- tetragonal Al4 Pt1 Rh1 [P4/mmm, no. 123]: r²SCAN energy of formation -0.8 eV per atom
- monoclinic O3 P2 [P2<sub>1</sub>, no. 4]: r²SCAN+rVV10 energy of formation -1.8 eV per atom [lab value: P4O6 (P21/m): formation enthalpy -1640.1 kJ/mol (derived using P4O10 formation enthalpy of -2983.1 kJ/mol)]
- triclinic Au1 B16 O48 Rh15 [P-1, no. 2]: B3LYP energy of formation -1.8 eV per atom
- tetragonal Ge5 Mo1 Nb4 Sb5 [P4/n, no. 85]: r²SCAN energy of formation -0.3 eV per atom